LaCuAl [P6̄2m, hexagonal] by PBEsol -> formation enthalpy -0.36 eV per atom
B₅P₃AsSb [R3m, rhombohedral] by AM05 (remark: doubtful: it includes the strain energy of another functional's geometry) -> formation enthalpy -0.08 eV per atom
CsPH₂ [Imm2, orthorhombic] by LDA (remark: doubtful: it includes the strain energy of another functional's geometry) -> formation enthalpy -0.33 eV per atom
BaZn [P4/mmm] by MACE-MPA-0 (machine-learned potential) -> formation enthalpy -0.17 eV per atom
YScAs₂O₈ [I4̄m2, tetragonal] by LDA (remark: doubtful: it includes the strain energy of another functional's geometry) -> formation enthalpy -2.59 eV per atom
Sr3Ag2Sn2P4 [P-3m1] by HSE06 -> formation enthalpy -0.52 eV per atom
Y₂PtPd [Fm3̄m, cubic] by HSE06 (remark: doubtful: it includes the strain energy of another functional's geometry) -> formation enthalpy -1.20 eV per atom
Ti₃MoN₄ [P6̄m2, hexagonal] by HSE06 -> formation enthalpy -1.31 eV per atom
ZnCd₃As₄O₁₄ [C2, monoclinic] by r2SCAN -> formation enthalpy -1.44 eV per atom
Mo₂PtNi [Pmm2, orthorhombic] by PET-OMat-S (machine-learned potential) -> formation enthalpy -0.17 eV per atom
HfZr₂Al [P4/mmm, tetragonal] by PBEsol -> formation enthalpy -0.29 eV per atom
Mg2Cu3Sb [R-3m] by MACE-MPA-0 (machine-learned potential) -> formation enthalpy -0.09 eV per atom
SiO₂ [I4̄, tetragonal] by r2SCAN -> formation enthalpy -3.01 eV per atom [experiment: SiO2 (amorphous, glass): formation enthalpy = -903.49 kJ/mol]
Sr₂PtZnN [P4/mmm, tetragonal] by LDA -> formation enthalpy -0.65 eV per atom
Cd₄ZnHgSe₆ [Cm, monoclinic] by r2SCAN -> formation enthalpy -0.68 eV per atom
AlLaSn [I4/mmm, tetragonal] by HSE06 (remark: doubtful: it includes the strain energy of another functional's geometry) -> formation enthalpy -0.64 eV per atom